Simulation summary

Calculations on P$_2$TeO$_6$F$_2$ [P$\bar{3}$] with r2SCAN+rVV10 yield an elastic stiffness constant C$_{11}$ of 60.5 GPa, an elastic stiffness constant C$_{12}$ of 6.2 GPa, an elastic stiffness constant C$_{13}$ of 16.2 GPa, an elastic stiffness constant C$_{33}$ of 31.4 GPa, an elastic stiffness constant C$_{44}$ of 15.5 GPa and an elastic stiffness constant C$_{14}$ of -7.6 GPa.
Calculations on Na$_2$C$_6$O$_4$Br$_2$·4H$_2$O [P$\bar{1}$] with r2SCAN+rVV10 yield an elastic stiffness constant C$_{11}$ of 38.0 GPa, an elastic stiffness constant C$_{12}$ of 10.5 GPa, an elastic stiffness constant C$_{13}$ of 17.3 GPa, an elastic stiffness constant C$_{22}$ of 71.7 GPa, an elastic stiffness constant C$_{23}$ of 23.8 GPa and an elastic stiffness constant C$_{33}$ of 62.4 GPa.
With r²SCAN, we obtain for Sr$_2$V$_2$O$_7$ [P$\bar{1}$] an elastic stiffness constant C$_{24}$ of 3.0 GPa, an elastic stiffness constant C$_{25}$ of -0.5 GPa, an elastic stiffness constant C$_{26}$ of -11.6 GPa, an elastic stiffness constant C$_{34}$ of -0.7 GPa, an elastic stiffness constant C$_{35}$ of 4.0 GPa and an elastic stiffness constant C$_{36}$ of -8.5 GPa.
Calculations on CuC5N2H5I [P-1] with r2SCAN+rVV10 yield an elastic stiffness constant C$_{44}$ of 27.5 GPa, an elastic stiffness constant C$_{55}$ of 7.9 GPa, an elastic stiffness constant C$_{66}$ of 9.3 GPa, an elastic stiffness constant C$_{14}$ of -1.9 GPa, an elastic stiffness constant C$_{15}$ of 1.5 GPa and an elastic stiffness constant C$_{16}$ of -1.5 GPa.
With r²SCAN, we obtain for PrCd$_3$P$_3$ [P6$_3$/mmc] an elastic stiffness constant C$_{11}$ of 136 GPa, an elastic stiffness constant C$_{12}$ of 52.9 GPa, an elastic stiffness constant C$_{13}$ of 32.3 GPa, an elastic stiffness constant C$_{33}$ of 111 GPa and an elastic stiffness constant C$_{44}$ of 26.0 GPa.
Calculations on Ca$_2$Rh$_5$ZnP$_2$ [P4/mbm] with r²SCAN yield an elastic stiffness constant C$_{11}$ of 190 GPa, an elastic stiffness constant C$_{12}$ of 109 GPa, an elastic stiffness constant C$_{13}$ of 102 GPa, an elastic stiffness constant C$_{33}$ of 244 GPa, an elastic stiffness constant C$_{44}$ of 66.7 GPa and an elastic stiffness constant C$_{66}$ of 71.2 GPa.
Calculations on Mg$_2$Co$_3$CrS$_8$ [R$\bar{3}$m] with r²SCAN yield an elastic stiffness constant C$_{11}$ of 169 GPa, an elastic stiffness constant C$_{12}$ of 68.6 GPa, an elastic stiffness constant C$_{13}$ of 63.3 GPa, an elastic stiffness constant C$_{33}$ of 172 GPa, an elastic stiffness constant C$_{44}$ of 34.8 GPa and an elastic stiffness constant C$_{14}$ of 13.5 GPa.
With r²SCAN, we obtain for Ca<sub>2</sub>CuO<sub>6</sub>Te [P2<sub>1</sub>/c] (remark: elastically unstable) an elastic stiffness constant C$_{11}$ of 207 GPa, an elastic stiffness constant C$_{12}$ of 91.2 GPa, an elastic stiffness constant C$_{13}$ of 95.2 GPa, an elastic stiffness constant C$_{22}$ of 198 GPa, an elastic stiffness constant C$_{23}$ of 102 GPa and an elastic stiffness constant C$_{33}$ of 290 GPa.